{"formula": "magnesium cadmium zinc sulfide (MgCd₄Zn₃S₈)", "sg": "#156", "case": "+1.6% uniaxial strain along [0001]", "xc": "PBEsol", "volume per atom [Å3/atom]": 22.5}
{"formula": "V2Ir3Zn", "sg": "P4/mmm", "case": "at 3 GPa", "xc": "r2SCAN", "volume per atom [Å3/atom]": 13.6}
{"formula": "TiMnIrCu intermetallic", "sg": "#131", "xc": "r2SCAN+rVV10", "remark": "doubtful", "volume per atom [Å3/atom]": 13.6}
{"formula": "Ge₃Si₂C", "sg": "#8", "case": "+2% biaxial strain in the (001) plane", "xc": "PET-OMat-S (machine-learned potential)", "volume per atom [Å3/atom]": 18.4}